Computed values

[DFT (LDA)] GaAl2BAs4 (Amm2): orientationally averaged effective hole mass (harmonic average) = 0.181 m₀
[DFT-PBEsol] Zn3S2Te (Imm2): orientationally averaged effective hole mass (harmonic average) = 0.484 m₀, Voigt–Reuss–Hill shear modulus = 30.44 GPa, modulus of elasticity (Hill average) = 79.27 GPa, ν (Hill average) = 0.302, longitudinal wave velocity of the polycrystalline aggregate = 4.672 km s⁻¹
[rVV10] Sn2HfS3Se3 (P3m1): orientationally averaged effective hole mass (harmonic average) = 0.335 m₀, Voigt–Reuss–Hill shear modulus = 20.37 GPa, modulus of elasticity (Hill average) = 51.36 GPa, second-order elastic constant C11 = 110.6 GPa, second-order elastic constant C12 = 28.95 GPa
[SCAN+rVV10] In2Li2TeSe3 (C2): orientationally averaged effective hole mass (harmonic average) = 0.455 m₀
[DFT-r2SCAN] Rb4H4TeS3 (Cm): orientationally averaged effective hole mass (harmonic average) = 3.093 m₀, Voigt–Reuss–Hill shear modulus = 5.83 GPa, modulus of elasticity (Hill average) = 15.47 GPa, ν (Hill average) = 0.327, longitudinal wave velocity of the polycrystalline aggregate = 2.748 km s⁻¹
[vdW-DF3-opt2] AgIO3 (R3m): orientationally averaged effective hole mass (harmonic average) = 0.414 m₀
[DFT-PBEsol] AlMnSi (Pnma) (remark: doubtful): orientationally averaged effective hole mass (harmonic average) = 1.177 m₀
[DFT-r2SCAN] AlSc2YN4 (R-3m): orientationally averaged effective hole mass (harmonic average) = 0.420 m₀
[N12] AuBO2 (Fmmm): orientationally averaged effective hole mass (harmonic average) = 1.275 m₀
[TASK] Cu2ScLaO2Te2 (P4mm) (remark: doubtful): orientationally averaged effective hole mass (harmonic average) = 0.472 m₀
[DFT (LDA)] Ge7Si3 (Imm2): orientationally averaged effective hole mass (harmonic average) = 0.131 m₀
[DFT-PBEsol] MgBa2Te2I2 (I4/mmm): orientationally averaged effective hole mass (harmonic average) = 0.613 m₀, Voigt–Reuss–Hill shear modulus = 7.70 GPa, modulus of elasticity (Hill average) = 21.15 GPa, second-order elastic constant C11 = 52.44 GPa, second-order elastic constant C12 = 13.92 GPa
[r2SCAN+D3(BJ)] Bi3Al3KCs2H3 (R3): orientationally averaged effective hole mass (harmonic average) = 0.142 m₀, highest Gamma-point phonon wavenumber of the calculated cell = 1631 cm⁻¹, E_mix (ref. CsAlBiH and KAlBiH, both P3m1) = 4.854 meV per atom
[TASK] Rb2Sr2AsSb (P4mm): orientationally averaged effective hole mass (harmonic average) = 1.430 m₀
[DFT-PBEsol] MgBe4S2Se3 (Imm2) (remark: doubtful): orientationally averaged effective hole mass (harmonic average) = 0.721 m₀
[MS0] GeSnS3Se (Pm): orientationally averaged effective hole mass (harmonic average) = 0.589 m₀